| formula | symmetry | system | theory | remark | valence band maximum below the vacuum level [eV] |
|---|---|---|---|---|---|
| ZrSnS4 | Cm | sheet, 2 layers | LDA | - | 6.7 |
| Al1 N7 Sc6 | C2/m | (001) face, 13.8 Å film | r²SCAN+D3(BJ) | - | 3.8 |
| BaSrSi | Pnma | (100) surface, 16.8 Å film | r2SCAN | - | 1.8 |
| Br6 Cs1 Pb1 Tl1 | P312 | (11-20) face, 15.1 Å film | PBEsol+D3(BJ) | - | 6.6 |
| Ba4 Bi2 S1 | C2/m | (100) face, 12.3 Å film | r²SCAN+SOC | - | 2.1 |
| AuHS | Aem2 | sheet, 1 layer | HSE12 | - | 5.5 |
| Hg1 Se1 Te1 Zn1 | Pmn21 | (010) face, 8.7 Å film | PBEsol | - | 5.0 |
| ordered InP0.5Sb0.5 | Cm | (010) face, 4.4 Å film | PBEsol | - | 5.1 |
| CsScGeBr6 | P312 | (11-20) surface, 3.5 Å film | r2SCAN | - | 6.6 |
| H4 Na2 Pd1 | I4/mmm | (100) face, 13.1 Å film | HISS | - | 7.0 |
| Mo2 S1 Se1 Te2 | - | Bi(Se) center in a sheet, 1 in 6 | HSE06 | doubtful | 5.6 |
| Cd1 Cl1 I1 | - | Br(Cl) center in a sheet, 1 in 12 | HISS | - | 7.5 |
| barium zinc oxysulfide | Pca21 | (100) face, 6.2 Å film | r2SCAN | - | 4.2 |
| F1 H2 K3 | Immm | (100) face, 3.9 Å film | r²SCAN+rVV10 | - | 3.8 |
| Pb1 Te2 | Pa-3 | (001) face, 11.4 Å film | HLE16 | - | 5.5 |
| W2S3Te | C2/m | sheet, 1 layer | LDA | doubtful | 5.9 |
| KInTe2 | I4/mcm | (100) surface, 4.3 Å film | HISS+SOC | - | 6.1 |
| Ge2PtS2Te2 | C2/m | sheet, 3 layers | r²SCAN+D3(BJ) | - | 5.7 |
| ordered Sn0.25Ge0.75 | C2 | (100) face, 4.2 Å film, hydrogen-capped | r2SCAN | - | 5.0 |
| Hg2 Te3 Zn1 | I-4m2 | (100) face, 9.0 Å film | PBEsol | - | 4.9 |
| C1 F1 La1 N2 | Cmcm | (100) face, 5.8 Å film | PBEsol | - | 4.9 |
| Ga2 N1 P1 | Cm | (010) face, 5.3 Å film | LDA | - | 5.6 |
| HfSSe | Cm | sheet, 2 layers | LDA | - | 6.0 |
| Pb4 S1 Se4 Sn1 | I4/m | (100) face, 19.1 Å film | EV93 | - | 4.1 |
| Au1 H2 Li1 | R-3m | (11-20) face, 11.0 Å film | mBEEF | - | 5.1 |
| ordered InAs0.5Sb0.5 | I-42d | (110) face, 11.2 Å film | LDA | - | 4.9 |
| Ba2 Se3 | Cmc21 | (010) face, 4.4 Å film | PBEsol | - | 4.8 |
| PbSnSSe | P21/m | (010) surface, 4.2 Å film | HSE06 | - | 5.2 |
| Cs3 O2 S2 V1 | Imm2 | (100) face, 6.5 Å film | HISS | - | 4.8 |
| ordered AlAs0.6Sb0.4 | R3m | (11-20) face, 8.3 Å film | HSE06 | - | 5.5 |
| potassium manganese trichloride | P21/m | (001) face, 8.0 Å film | HISS | not the ground state | 7.5 |
| BaAu2GeTe4 | I222 | (010) surface, 15.9 Å film | r2SCAN | - | 5.4 |